Within HSE, BaSmMn2O5 (P4/mmm) is found to have a volumetric mass density of 6.64 g/cm3 and a ΔE vs. competing phases of -13 meV per atom. Within GGA-PBE, OsTa₂ (Cmcm) is found to have a volumetric mass density of 18.22 g/cm3, a ΔE vs. competing phases of 45 meV per atom, a cohesive energy E_c of 8.51 eV per atom and a Fermi-level density of states of 0.59 per eV per atom. Within r²SCAN, cubic EuNbO₃ is found to have a volumetric mass density of 7.42 g/cm3, a ΔE vs. competing phases of 35 meV per atom, a cohesive energy E_c of 6.47 eV per atom and a Fermi-level density of states of 0.28 per eV per atom. Within r²SCAN, Li₂MgO₄Ti (Pmn2₁) is found to have a volumetric mass density of 2.82 g/cm3, a ΔE vs. competing phases of 53 meV per atom and a cohesive energy E_c of 5.46 eV per atom. Within r2SCAN+U, F₂Mn₂O (Pna2₁) is found to have a volumetric mass density of 4.40 g/cm3 and a ΔE vs. competing phases of 46 meV per atom. Within r²SCAN, Hf₂NSn MAX phase is found to have a volumetric mass density of 12.24 g/cm3, a ΔE vs. competing phases of 65 meV per atom, a cohesive energy E_c of 6.28 eV per atom and a Fermi-level density of states of 0.37 per eV per atom. AlMgY (P6̄2m) was studied in r²SCAN, where its volumetric mass density equals 3.27 g/cm3, its ΔE vs. competing phases equals -18 meV per atom, its cohesive energy E_c equals 3.51 eV per atom and its Fermi-level density of states equals 0.16 per eV per atom. Cr₂F₃O₃ (Fdd2) was studied in r2SCAN+rVV10, where its volumetric mass density equals 3.65 g/cm3, its ΔE vs. competing phases equals 155 meV per atom and its cohesive energy E_c equals 4.60 eV per atom. Within r²SCAN, O₆Ra₂SrTe (Fm3̄m) is found to have a volumetric mass density of 7.71 g/cm3, a ΔE vs. competing phases of -84 meV per atom and a cohesive energy E_c of 4.92 eV per atom. When Na3PS4 (cubic, I-43m) is measured, the density is 2.2 g/cm³ (approximate value). tetragonal sodium thiophosphate was studied in r²SCAN, where its volumetric mass density equals 2.22 g/cm3, its ΔE vs. competing phases equals -46 meV per atom and its cohesive energy E_c equals 3.36 eV per atom. Within r²SCAN, perovskite-type BNdRh₃ is found to have a volumetric mass density of 10.18 g/cm3, a ΔE vs. competing phases of -53 meV per atom and a Fermi-level density of states of 0.52 per eV per atom. CrTiO3 (R3c) was studied in r²SCAN, where its volumetric mass density equals 4.92 g/cm3, its ΔE vs. competing phases equals 28 meV per atom, its cohesive energy E_c equals 6.12 eV per atom and its Fermi-level density of states equals 0.11 per eV per atom. Within r²SCAN, C₃Ca₂ (C2/m) is found to have a volumetric mass density of 2.65 g/cm3, a ΔE vs. competing phases of -147 meV per atom and a cohesive energy E_c of 5.68 eV per atom. HfO₈Th₃ (Cmmm) was studied in r²SCAN, where its volumetric mass density equals 10.15 g/cm3, its ΔE vs. competing phases equals 102 meV per atom and its cohesive energy E_c equals 7.90 eV per atom. Experimentally, Br6N3P3 (Pnma) has a density of 3.182 g/cm³ (293 K). Br₆N₃P₃ (Cm) was studied in r2SCAN+D4, where its volumetric mass density equals 3.13 g/cm3 and its ΔE vs. competing phases equals 27 meV per atom. Within r²SCAN, CaLa2Al (Cmcm) is found to have a volumetric mass density of 4.59 g/cm3, a cohesive energy E_c of 3.58 eV per atom and a Fermi-level density of states of 0.76 per eV per atom.